Q: What does LDA give for tetragonal Cu4Pd4Mn in I4/mmm (remark: doubtful: it includes the strain energy of another functional's geometry)?
A: The heat of formation is -0.1 eV per atom.

Task: estimate the r2SCAN result for a Ga substitutional on Y (GaY) in orthorhombic AlYN2 in Pna21 (1 in 8).
Answer: ΔE_sub 2.5 eV

Q: What does HSE06 give for the neutral In vacancy (VIn) in hexagonal In2MnZr6 in P-62m (27-atom cell)?
A: The electronic DOS in a window of about ±0.4 eV centered on the Fermi energy is 0.895 states/eV per atom.

Q: What does HSE06 give for the (100) surface of WPd2 in Immm (4.1 Å film) (remark: doubtful: it includes the strain energy of another functional's geometry)?
A: The specific surface energy is 2.4 J/m2.

Task: estimate the HSE06 result for orthorhombic Sc3Se(001) surface in Cmcm (4.2 Å film).
Answer: electronic DOS in a window of about ±0.2 eV centered on the Fermi energy 0.921 states/eV per atom

Q: What does HSE06 give for Th2Tl2Au2SeS5 in Amm2?
A: The 50th-percentile optical transition energy is 5.248 eV.

Task: estimate the HSE06 result for a two-dimensional crystal of monoclinic MoSnSe3Te in Pm (1 layer) (remark: doubtful).
Answer: E_vac − E_F 5.6 eV

Q: What does r2SCAN give for neutral interstitial H (H_i) in tusionite (MnB2SnO6) (40-atom cell)?
A: The net spin magnetic moment per cell is 19 μ_B and the maximum local spin moment is 4.403 μ_B.

Q: What does LDA give for a two-dimensional crystal of ordered In0.25Ga0.75Se?
A: The calculated largest gap near E_F is 1.556 eV and the calculated HOMO-LUMO gap is 1.556 eV.

Q: What does N12 give for Cl substituting for S (site 2 of 2) in TiSn4S2Se8 in P3m1 (1 in 6) (remark: doubtful: it includes the strain energy of another functional's geometry)?
A: The ΔE_sub is -0.3 eV.

Q: What does r2SCAN give for neutral interstitial B (B_i) in cubic WV in Pm-3m (32-atom cell, W-rich)?
A: The formation energy E_f is 0.8 eV.

Task: estimate the PBEsol result for cubic FeK2O6I in Fm-3m (remark: not the ground state; doubtful: the moment doesn't fit the electron count, so bands are partly filled on this k-mesh).
Answer: maximum local spin moment 3.777 μ_B

Task: estimate the PBEsol result for tetragonal Al5Mn2Sc in I4/mmm.
Answer: average volume per atom 15 Å³ per atom

Q: What does HSE06 give for a Mo substitutional on Nb (MoNb) (site 3 of 3) in monoclinic Nb3HfCN2 in C2 (1 in 15)?
A: The ΔE_sub is 1.1 eV.

Q: What does HSEsol give for rhombohedral HoOF(0001) surface in R-3m (6.3 Å film)?
A: The magnetization M is 1.3 μB per atom.

Q: What does r2SCAN give for monoclinic AlInMg3N4 in Cc?
A: The lattice parameter a is 11.03 Å, the b is 6.919 Å and the length of lattice vector c is 5.839 Å.